Calculated properties

β-Si3N4(0001) with 6.0 OH and 6.0 NH per nm², etch step (*N)2(*NH)Si(OH) + H2O(g) → (*N)(*NH)Si(OH)2 + *NH (H2O breaking the Si-N back bond (to *N)), 1.50 nm² cell; r2SCAN+rVV10 (remark: the surface is metastable, as it has a lower form); outward supercell dipole with surface-bound products minus that of the starting surface 0.30 e Å
Zn and Hf co-doped wurtzite AlN (8.33% and 8.33% of cation sites, respectively), film orientation (0001), 0% biaxial strain, Al40Zn4Hf4N48 simulation cell, one quasi-random structure; LDA (remark: not checked against measurements); ε11^S (static, ⊥ c) 8.88; ε∥(0) for E ∥ c at fixed strain 11.85